First-principles data

At the r²SCAN level, interstitial fluorine impurity in an asymmetric Σ75 coincidence boundary of fcc copper, (3 -4 0)/(2 -11 10), 52.2° (site at rank 1 of 62 in descending stability according to a machine-learned interatomic potential, solute atoms per area 1.04 nm⁻²) (remark: not checked against measurements) shows a segregation energy E_seg, referenced to the lowest-energy site in bulk Cu (negative means segregation is favorable) of -1.32 eV.